| Crystal | Symmetry | System | Functional | Workfunction [eV] |
|---|---|---|---|---|
| Au₅Cu | - | (100) film, ~10 Å thick | PBEsol | 5.04 |
| Mo2ReSe6 | Cm | sheet, 2 layers | HSE06+D3(BJ) | 4.13 |
| Nb6NiCu | I4/mmm | (100) surface, 4.6 Å film | r²SCAN+rVV10 | 4.46 |
| CsRhSe2 | R3m | (11-20) surface, 3.9 Å film | LDA | 2.93 |
| Fe₇Ga₃ | C2/m | (1 0 0) face, film 12.7 angstroms in thickness | BEEF-vdW | 4.47 |
| Ru₃RhCo₃ | R3m | (11-20) face, film 5.2 angstroms in thickness | vdW-DF2 | 4.51 |
| Sc₄CP₂ | Pbam | (0 1 0) face, film 15.5 angstroms in thickness | r2SCAN | 2.76 |
| InSiTe₃ | - | substitutional gallium impurity at the silicon site in a sheet, 1 in every 6 substituted | r2SCAN | 5.59 |